Simulation summary

BEEF-vdW run on NaHS (P4/nmm, No. 129) (remark: doubtful: it relaxed to a cell whose proportions differ from the given one's by over 8%) finished: lowest photon energy hν with α ≥ 10 μm⁻¹ = 4.091 eV, R(589 nm) = 7.526 %, n at 589 nm = 1.756, imaginary refractive index (589 nm) = 0.000, n at 193 nm = 2.058, imaginary refractive index (193 nm) = 0.758
rev-vdW-DF2 run on Zr2PtS6 (P-31m), +1% biaxial strain in the (0001) plane finished: lowest photon energy hν with α ≥ 10 μm⁻¹ = 1.425 eV, R(589 nm) = 39.62 %, n at 589 nm = 3.417, imaginary refractive index (589 nm) = 1.768, n at 193 nm = 1.860, imaginary refractive index (193 nm) = 1.574
HSE06 run on cubic perovskite LaGaO₃ finished: lowest photon energy hν with α ≥ 10 μm⁻¹ = 5.623 eV, R(589 nm) = 14.01 %, n at 589 nm = 2.196, imaginary refractive index (589 nm) = 0.000, n at 193 nm = 2.982, imaginary refractive index (193 nm) = 0.819
r2SCAN run on tetragonal CsSnBr₃ finished: lowest photon energy hν with α ≥ 10 μm⁻¹ = 2.174 eV, R(589 nm) = 20.18 %, n at 589 nm = 2.546, imaginary refractive index (589 nm) = 0.429, n at 193 nm = 1.515, imaginary refractive index (193 nm) = 0.563
HSE06 run on PtS₂O₈ (C2/m, No. 12) finished: lowest photon energy hν with α ≥ 10 μm⁻¹ = 4.030 eV, R(589 nm) = 11.15 %, n at 589 nm = 2.002, imaginary refractive index (589 nm) = 0.000, n at 193 nm = 1.431, imaginary refractive index (193 nm) = 0.493
TASK run on akimotoite (MgSiO₃) (R3̄, No. 148), (112̄0)-plane biaxial strain: +3% finished: lowest photon energy hν with α ≥ 10 μm⁻¹ = 9.114 eV, R(589 nm) = 5.431 %, n at 589 nm = 1.608, imaginary refractive index (589 nm) = 0.000, n at 193 nm = 1.711, imaginary refractive index (193 nm) = 0.000 [experiment: unstrained MgSiO3 (clinoenstatite): refractive index 1.654 (at 589 nm, single listed index)]
N12 run on LiCa₂AgCl₆ (R3, No. 146), under 1 GPa finished: lowest photon energy hν with α ≥ 10 μm⁻¹ = 5.311 eV, R(589 nm) = 8.979 %, n at 589 nm = 1.856, imaginary refractive index (589 nm) = 0.000, n at 193 nm = 2.460, imaginary refractive index (193 nm) = 0.541
r2SCAN run on zinc-blende MgSe (F4̄3m, No. 216), (001)-plane biaxial strain: +1.5% finished: lowest photon energy hν with α ≥ 10 μm⁻¹ = 4.474 eV, R(589 nm) = 14.18 %, n at 589 nm = 2.208, imaginary refractive index (589 nm) = 0.000, n at 193 nm = 1.916, imaginary refractive index (193 nm) = 1.747 [experiment: unstrained MgSe (phase not stated): refractive index 2.42 (at 589 nm)]